Calculated properties

additional K atom in organosilicate glass (SiCOH) with a 25% fraction of CH2 bridging groups, q = +1, average of the lowest-energy sites of the cells by r2SCAN meta-GGA (remark: this method missed its lab check; the glass is a bond-switching model) => minimum interatomic distance to K 2.63 Å
extra K atom in porous organosilicate glass (SiCOH) with two methyl groups to three Si, q = 0, average of the lowest-energy sites of the cells by r2SCAN meta-GGA (remark: this method missed its lab check; the glass is a bond-switching model; charge or spin leaves the guest in some cells) => minimum interatomic distance to K 2.83 Å